Computed values

1. 4H-SiC(0001) (top Si atoms each bonded to one H) after replacing 1.0 H/nm² with I, reaction H(surface) + HI(g) → I(surface) + H2(g), 0.98 nm² surface cell: r2SCAN+rVV10 (remark: this method missed its lab check on metals; on the hexagonally stacked one of this polytype's two terraces) mean energy of reaction for building up this coverage from zero -0.84 eV
2. monolayer F-terminated Si(111) (one F per top Si atom) after uptake of a further 5.2 F atoms per nm², reaction 1/2 F2(g) → F(surface), 1.15 nm² surface cell: r2SCAN+rVV10 (remark: this method missed its lab check on metals; a rebuilt layer, which a real surface needn't reach) mean energy of reaction for building up this coverage from zero -3.92 eV, mean energy of reaction for raising the coverage from 3.5 per nm² to this value -4.12 eV
3. monolayer H-terminated Ge(110) (one H per top Ge atom) after uptake of a further 8.8 H atoms per nm², reaction 1/2 H2(g) → H(surface), 1.36 nm² surface cell: HSE06//r2SCAN+rVV10 (remark: r2SCAN+rVV10 missed its lab check on metals; a rebuilt layer, which a real surface needn't reach) mean energy of reaction for building up this coverage from zero 0.19 eV